## NiFe, (110) film, slab thickness ca. 9 Å, Miller indices {100} in the underlying cubic lattice, Ru substitution at the outermost Fe positions
DFT-LDA results
spin polarisation near the Fermi level: 10.00 %
largest spin moment on one atom: 2.503 μB

## cubic RuFeNiAl [No. 216]
DFT (PBE) results
remark: doubtful: the average over energy may be far from the value at the Fermi level itself, and can even change the other way
spin polarisation near the Fermi level: -40.94 %

## Fe2AsI [P-6m2], (11-20) surface, 7.5 Å film
DFT (PBEsol) results
spin polarisation near the Fermi level: -40.43 %
largest spin moment on one atom: 2.483 μB

## hexagonal NiAg [No. 187], (11-20)-oriented surface, thickness t = 9.6 Å
DFT (PBE) results
remark: doubtful
spin polarisation near the Fermi level: -61.52 %

## Heusler MnCo2Si, substitutional zinc impurity at the silicon site (Zn(Si)), site fraction 1/8
DFT (PBEsol) results
remark: doubtful: the average over energy may be far from the value at the Fermi level itself, and can even change the other way
spin polarisation near the Fermi level: 67.78 %

## IrCo, (001) film, about 9 Å thick ({311} on the underlying cubic axes), with Al for the outermost Ir
DFT (PBEsol) results
spin polarisation near the Fermi level: -10.74 %
largest spin moment on one atom: 0.768 μB

## full-Heusler TiCo2Sn, substitutional nickel impurity at the cobalt site (Ni(Co)), with 25% nickel
r2SCAN meta-GGA results
remark: doubtful: the average over energy may be far from the value at the Fermi level itself, and can even change the other way
spin polarisation near the Fermi level: -15.38 %

## monoclinic AlVSe2Te2 [No. 6], sheet, 2L
vdW-DF-C09 results
remark: doubtful
spin polarisation near the Fermi level: 48.88 %

## B2 CoFe [Pm-3m], (110) surface, 11.9 Å film
WC results
remark: doubtful
spin polarisation near the Fermi level: -58.16 %

## rhombohedral PtPd2Ni [No. 160]
r2SCAN meta-GGA results
spin polarisation near the Fermi level: -38.02 %
largest spin moment on one atom: 0.943 μB

## tetragonal vanadium(II) oxide [No. 139], substitutional iron impurity at the vanadium site (Fe(V)), site fraction 1/16
DFT (PBE) results
spin polarisation near the Fermi level: -21.65 %
largest spin moment on one atom: 3.129 μB

## TiNbO4 [I-4m2], Zr substituting for Ti, 1 in 5
AM05 results
remark: doubtful: the smearing may have much effect on the result
spin polarisation near the Fermi level: 28.83 %
net spin moment of the cell: 1.94 μB
largest spin moment on one atom: 0.322 μB

## L12 MnPt3, (111)-oriented surface, thickness t = 11.2 Å
optB86b-vdW results
spin polarisation near the Fermi level: 7.53 %
largest spin moment on one atom: 3.869 μB

## L21 TiFe2Sn, substitutional antimony impurity at the tin site (Sb(Sn)), site fraction 1/8
r2SCAN meta-GGA results
remark: doubtful
spin polarisation near the Fermi level: -42.23 %

## tetragonal PdNi3 [No. 123], substitutional silver impurity at the palladium site (Ag(Pd)), with 25% silver
DFT-LDA results
remark: doubtful: the average over energy may be far from the value at the Fermi level itself, and can even change the other way
spin polarisation near the Fermi level: -62.00 %

## hexagonal CrFeB4 [No. 187], neutral chromium on the iron site (Cr(Fe)), 24-atom simulation cell
DFT (PBE) results
remark: doubtful: the k-mesh, or the interpolation on it, may be too coarse
spin polarisation near the Fermi level: 1.85 %
net spin moment of the cell: 1.184 μB
largest spin moment on one atom: 0.286 μB

## Zr3Mn8Al [P3m1]
DFT (PBEsol) results
remark: doubtful: differences from other cells or methods may come from unequal k-meshes, smearings or other settings
spin polarisation near the Fermi level: 3.50 %
largest spin moment on one atom: 0.916 μB

## L12-ordered CoPd3, (111)-oriented surface, thickness t = 8.9 Å
DFT (PBE) results
spin polarisation near the Fermi level: -68.76 %
largest spin moment on one atom: 2.143 μB

## L11 NiCu, (11-20)-oriented surface, thickness t = 8.6 Å
RPBE results
remark: doubtful
spin polarisation near the Fermi level: -53.91 %

## tetragonal CaCo2As2 [No. 139], substitutional germanium impurity at the arsenic site (Ge(As)), with 25% germanium
DFT (PBEsol) results
remark: doubtful: the average over energy may be far from the value at the Fermi level itself, and can even change the other way
spin polarisation near the Fermi level: 11.97 %

## inverse Heusler Mn2CoSi [No. 216], neutral manganese vacancy (V(Mn)) (next to 4 Mn and 4 Si), 32-atom simulation cell
LAK results
remark: doubtful: the average over energy may be far from the value at the Fermi level itself, and can even change the other way
spin polarisation near the Fermi level: -30.63 %

## tetragonal cobalt monoaluminide [No. 123], neutral cobalt vacancy (V(Co)), (001)-oriented, in-plane biaxial strain of -0.5%, supercell size 32 atoms
DFT (PBE) results
remark: doubtful
spin polarisation near the Fermi level: 1.98 %

## columbium, (110) film, ≈9 Å thick, Nb → Ti substitution at the outermost Nb sites
DFT (PBE) results
spin polarisation near the Fermi level: 10.58 %
largest spin moment on one atom: 0.697 μB

## monoclinic Fe2CoNi2 [No. 8], substitutional manganese impurity at the iron site (Mn(Fe)) (next to 2 Co, 4 Fe and 6 Ni), with 25% manganese
rev-vdW-DF2 results
spin polarisation near the Fermi level: -36.33 %
net spin moment of the cell: 16.52 μB
largest spin moment on one atom: 2.958 μB